Calculated properties

With RPBE + transition-state theory with a kT/h prefactor, we obtain for a regular Si–Si linkage near the (001) Si/SiO2 interface (model #2) (1.9 Å into the Si from interface 1, total charge 0, reaction: Si-Si + HCl → Si-Cl + H-Si) (remark: one path at one site in one model; not checked against measurements) a log₁₀ of the forward reaction rate (s⁻¹) including zero-point energy at 125 °C of 4.4, a log₁₀ of the forward reaction rate (s⁻¹) including zero-point energy at 400 °C of 8.1, a zero-point-corrected log10 of the reverse reaction rate in s⁻¹ at 125 °C of -1.9 and a zero-point-corrected log10 of the reverse reaction rate in s⁻¹ at 400 °C of 4.4.
Calculations on gaseous LaCl3(PMe3) (name: trichloro(trimethylphosphine)lanthanum) with binary-encounter-Bethe (BEB) theory on G0W0 levels//ωB97X-D3(BJ) (remark: not checked against measurements) yield a total electron-impact ionization cross section Q_ion(70 eV) of 29.7 Å², a total electron-impact ionization cross section Q_ion(100 eV) of 28.2 Å², a total electron-impact ionization cross section Q_ion(200 eV) of 21.5 Å², a total electron-impact ionization cross section Q_ion(500 eV) of 12.2 Å² and a total electron-impact ionization cross section Q_ion(1000 eV) of 7.32 Å².
With TASK, we obtain for a Ga vacancy near the interface of SiO2 on the polar faces of Al0.25Ga0.75N (0.8 Å into the Al0.25Ga0.75N from interface 1, the metal face, (0001), of Al0.25Ga0.75N against SiO2, at a site bonded to 3 N + 1 O) (remark: one site in one model; one charge is only metastable; the defect moves or rebonds away from this site; includes a wider rearrangement of the stack; not converged with the cell's size; the same calculation in HSE06 missed its lab check) a Fermi level position above the Al0.25Ga0.75N VBM where the stable charge state changes between +4 and +3 of -0.96 eV.
Calculations on the reaction SiCl4 → SiCl3* + Cl* (dissociative adsorption) on adsorbate-free anatase TiO2(101) (periodic cell with a 1.16 nm² cross section) with transition-state theory on RPBE//r2SCAN+rVV10 (remark: r2SCAN+rVV10 missed its lab check on barriers; a barrierless path may exist) yield a lg(r/s⁻¹) per vacant site for reaction from the gas phase at 100 °C and 1 Torr of -10.8, a lg(r/s⁻¹) per vacant site for reaction from the gas phase at 200 °C and 1 Torr of -8.3, a lg(r/s⁻¹) per vacant site for reaction from the gas phase at 300 °C and 1 Torr of -6.7 and a lg(r/s⁻¹) per vacant site for reaction from the gas phase at 400 °C and 1 Torr of -5.5.